{"compound": "gas-phase reaction Hf(OMe)4 + H2O → Hf(OH)(OMe)3 + MeOH", "method": "PBE0-D3(BJ)", "remark": "not checked against measurements", "ΔrS(298 K, 1 bar) [J/(mol K)]": 43}
{"compound": "alpha-Al2O3", "system": "hydrogen–carbon complex (H_i–C_O), total spin moment of 1 μB in the -2 charge state and 0 μB in the -3 charge state", "method": "DD-r2SCAN", "remark": "one charge is never the lowest (negative U); the pair isn't bound at some charges; the carrier changes its orbital on the way; from an extrapolated curve; such barriers missed their lab check, and real ones can be far lower", "classical hole capture barrier at charge -3 from the configuration coordinate diagram [eV]": 1.53}
{"compound": "solution-phase oxidation of the Ge-Ge linkage of GeH(GeH3)2-GeH3 (a molecular cluster representing germanium) by H2O2 together with HCl in water", "system": "3 additional explicit water molecules, 1 M preassociated etchant, single-step oxidation", "method": "ωB97M-V/SMD//B3LYP-D4", "remark": "this method missed its lab check; probably too high, as this functional overestimates saddles with a long O-O bond", "electronic energy of the transition state relative to the separated reactants (2 Ge-O bonds form, Ge-Ge breaks, O-O breaks and H transfer) [kJ/mol]": 99.7}
{"compound": "alpha-quartz SiO2", "system": "zirconium–carbon complex (ZrSi–CSi), charge +1, spin 1/2, about C1 symmetry, nucleus: O with 1 C at 1.30 Å and 1 Si at 1.69 Å, 2.74 Å from the atom with the most spin", "method": "r2SCAN on HSE06 geometries", "remark": "in a test radical the isotropic part was over 25% off the all-electron value", "isotropic ¹⁷O hyperfine constant A_iso [MHz]": -10.9, "uniaxial hyperfine constant b of the oxygen-17 nucleus (A∥ = a + 2b) [MHz]": -2.67}